First-principles data

Q: What does r²SCAN give for the Cr2CoB2 (101) surface [No. 127] (5.2 Å film)?
A: The work function Φ is 4.10 eV.

Task: estimate the GGA-PBEsol result for the SrIrIn2 (001) surface [No. 63] (12.1 Å film).
Answer: work function Φ 3.81 eV

Q: What does HSE06 give for the CaNiCN (100) surface [No. 129] (10.3 Å film)?
A: The work function Φ is 2.85 eV.

Task: estimate the mBEEF result for the (100) surface of La2Pd4P3 [I-4m2] (6.2 Å film).
Answer: work function Φ 4.02 eV

Task: estimate the GGA-PBEsol result for the MgAg2Zn (110) surface [No. 225] (4.5 Å film) (remark: doubtful).
Answer: work function Φ 4.03 eV

Q: What does GGA-PBEsol give for the Rh3Cu4 (110) surface [No. 139] (7.5 Å film)?
A: The work function Φ is 5.03 eV.

Q: What does r²SCAN give for a (100)-oriented slab of Ba3AuAg3 (about 11 Å thick (on the ordered crystal's own axes), with Cu for the outermost Ag)?
A: The work function Φ is 2.31 eV.

Task: estimate the HSEsol result for the (110) surface of TaRuAu [I4mm] (9.3 Å film) (remark: doubtful).
Answer: work function Φ 4.99 eV